We ran RPBE on rescaled r²SCAN geometries on the substitutional W-P pair (both on Cu sites) in Cu (No. 225) (108-atom host supercell) (remark: not checked against measurements; only an order of magnitude, with no vibrational entropy) and found that its equilibrium log₁₀[c_pair/(c1 c2)] in dilute solution at 100 °C (c1 and c2 for unpaired atoms, all concentrations per host atom) is 6.6 and its equilibrium log₁₀[c_pair/(c1 c2)] in dilute solution at 400 °C (c1 and c2 for unpaired atoms, all concentrations per host atom) is 4.2.